First-principles data

According to HSE06 ΔSCF on r²SCAN+rVV10 geometries, a Nb atom (bonded to 5 O, and to O of the surface) of intact adsorbed Nb(OEt)5 on (101) surface of α-cristobalite SiO2 with a single-silanol density of 4.9 nm⁻² (coverage 0.61 per nm²) (remark: not checked against measurements; less sure for a transition metal in a compound) has a core-level Nb 3d5/2 binding-energy shift (relative to Nb bonded to 5 O in gaseous Nb(OEt)5) of 0.09 eV.